Computed values

| Crystal | Space group | System | Functional | Result |
|---|---|---|---|---|
| BeCdHgTe$_{3}$ | Imm2 | keeping the BeHgZnTe$_{3}$ lattice | revPBE0 | lowest zone-centre optic mode frequency (negative when imaginary) 21.95 cm-1 |
| Br$_{6}$LiRbTe | P312 | keeping the RbLiTeCl$_{6}$ lattice | DFT (PBEsol) | lowest zone-centre optic mode frequency (negative when imaginary) 26.20 cm-1; average high-frequency dielectric constant 4.322; isotropically averaged refractive index n(λ → ∞) 2.079; double refraction (n$_{e}$ − n$_{o}$) -0.249 |